Computed values

Ga3PAsSb(11-20) slab (space group P3m1, trigonal), 6.2 Å thick
functional: PBEsol
electron affinity: 4.62 eV

β-silicon nitride(0001) slab, 7.3 Å thick
functional: HSE06@PBE
electron affinity: 3.41 eV
measured: Si3N4 (amorphous): electron affinity 2.1 eV